saddle-point configuration for an inward O hop at the Ir(111) surface, most weakly bound O adatom at a coverage of 5.2 atoms/nm² (3 per cell), the rest remaining adsorbed, between its most stable surface site and its most stable subsurface site within 2.15 Å of the surface / rev-vdW-DF2 / h_O above the clean-surface top atomic plane: -0.27 Å / nearest-neighbor O–Ir distance: 1.95 Å / d(O–O) to the nearest other atom of the adlayer: 2.55 Å / Bader effective charge of O: -0.86 e
saddle-point configuration for an inward O hop at the Rh(100) surface, the most weakly bound atom of an adsorbed layer of 10.4 O atoms/nm² (6 per cell), with the others left on the surface, between its most stable site up to 2.15 Å deep and that 2.15 to 4.3 Å deep / rev-vdW-DF2 (remark: the layer reconstructs the surface, and other reconstructions may be lower) / h_O above the clean-surface top atomic plane: -2.10 Å / nearest-neighbor O–Rh distance: 1.92 Å / d(O–O) to the nearest other atom of the adlayer: 3.71 Å / Bader effective charge of O: -0.81 e
atomic O on the Al-terminated θ-CuAl2(001) surface, 4 O adatoms per cell (5.5 nm⁻²), the most weakly bound one in its preferred site while the rest remain adsorbed / rev-vdW-DF2 / h_O above the clean-surface top atomic plane: 0.98 Å / nearest-neighbor O–Al distance: 1.84 Å / d(O–O) to the nearest other atom of the adlayer: 3.36 Å / Bader effective charge of O: -1.73 e
Pd(100) with one Pd atom 1.9 Å below the surface replaced by O, oxygen relaxes away from the ideal site / rev-vdW-DF2 (remark: metastable, as the impurity lies over 1 eV lower away from the site) / h_O above the clean-surface top atomic plane: -2.59 Å / off-centre displacement of the oxygen atom: 1.19 Å / nearest-neighbor O–Pd distance: 1.99 Å / Bader effective charge of O: -0.65 e / largest atomic displacement in the host lattice: 0.14 Å